Simulation summary

DFT (PBE) gives the (100) surface of PdNiGe2 (Pmn21) (7.1 Å film) a work function Φ of 4.48 eV.

DFT (PBE) gives N substituting for Se in Na2ZnSe2 (Ibam) (12.5% N) (remark: doubtful) a largest local spin magnetic moment μ_spin of 0.264 μB.

DFT (r2SCAN) gives a 2D sheet of AlB3N4 (remark: doubtful: the cell and its end members may not have kept one structure) a mixing energy relative to isostructural BN and AlN sheets of 271.4 meV/atom.

DFT (r2SCAN) gives a neutral Ag vacancy (10-fold site) in β-disilver telluride (supercell size: 24 atoms, chemical potential limit: Te-rich) an E_f of 0.24 eV.

DFT (PBEsol) gives the (100) surface of ThFe2CSi (Cmcm) (5.8 Å film) a density of states N(E) averaged over approximately EF ± 0.2 eV of 1.044 states/eV per atom, a spin polarization near the Fermi level of -29.94 % and a largest local spin magnetic moment μ_spin of 0.833 μB.

PBE+D3(BJ) gives Zr incorporated on the Nb sublattice in trigonal SbNbS4 (P3m1) (1 of 4 replaced) a unit-cell parameter a of 3.534 Å, a unit-cell edge length c of 11.71 Å, an average distance from the impurity site to the 6 nearest atoms of 2.565 Å and a lattice volume change on a per-atom basis of 1.909 %.

DFT (PBEsol) predicts that cubic LiMg3Ag4 (Im-3m) has a density of states N(E) averaged over approximately EF ± 0.4 eV of 0.324 states/eV per atom.

DFT (PBEsol) gives the (11-20) surface plane of rhombohedral SnCdSeTe (R3m) (t_film = 6.4 Å) an electron affinity of 3.59 eV.

DFT (PBEsol) gives the (11-20) surface plane of ferroelectric lithium metaniobate (t_film = 5.1 Å) an ionization potential (IP) of 6.37 eV.

DFT (PBE) predicts that the (10-10) surface plane of trigonal TiZr2N3 (P-3m1) (t_film = 11.0 Å) has a work function Φ of 3.59 eV.

DFT (PBE) gives the (110) surface plane of orthorhombic Ti3MoCo2 (Fmm2) (t_film = 6.4 Å) a work function Φ of 4.18 eV.

DFT (r2SCAN) gives the (100) surface plane of orthorhombic Si3Ge2Sn (Imm2) (hydrogen-terminated film, 8.0 Å thick) (remark: doubtful: it includes the strain energy of another functional's geometry) a γ (relative to bulk and molecular H2) of 0.236 J m-2.

DFT (LDA) gives a neutral In-on-K antisite in rhombohedral KInS2 (R-3m) (28-atom cell, μi = μi(pure element)) (remark: doubtful: it includes the strain energy of another functional's geometry) an E_f of 1.94 eV.

rev-vdW-DF2 gives a 2D sheet of monoclinic ScNbS4 (P2/m) (1 monolayer) a calculated electronic band gap of 0.00 eV.

DFT (LDA) predicts that tetragonal ScMg2 (I41/amd) has a density of states N(E) averaged over approximately EF ± 0.4 eV of 0.814 states/eV per atom.

DFT (r2SCAN) predicts that a (100)-oriented film of barium hydride chloride (t ≈ 9 Å, outermost Ba atoms replaced with Pb) has an ionization potential (IP) of 5.14 eV.

DFT (PBEsol) predicts that the (100) surface of GaAl4As5 (Imm2) (8.1 Å film) has an electron affinity of 4.18 eV.

DFT (PBE) predicts that Ni substituting for Zn in Zn2Al5 (C2/m) (1 in 10) has a density of states N(E) averaged over approximately EF ± 0.4 eV of 0.374 states/eV per atom.

DFT (PBEsol) predicts that a neutral Ti vacancy (next to 6 N) in monoclinic Ti5CN4 (C2/m) (30-atom cell, μi = μi(pure element)) has an E_f of 4.00 eV.

DFT (PBE) gives trigonal Ce2S2Te (P-3m1) a largest local spin magnetic moment μ_spin of 0.950 μB.

optB88-vdW predicts that monoclinic PdTa2S3Se3 (Cm) has a density of states N(E) averaged over approximately EF ± 0.2 eV of 0.179 states/eV per atom.

DFT (PBE) gives trigonal Nb2CoCuSn2 (P3m1) (remark: doubtful: it includes the strain energy of another functional's geometry) an enthalpy of formation of 0.07 eV/atom.

DFT (PBE) gives monoclinic InGaP2 (Cm) (remark: doubtful: it includes the strain energy of another functional's geometry) an enthalpy of formation of -0.22 eV/atom.

DFT (PBE) gives the (111) surface plane of cubic CaSr3 (Pm-3m) (t_film = 3.4 Å) (remark: doubtful) a density of states N(E) averaged over approximately EF ± 0.2 eV of 1.300 states/eV per atom.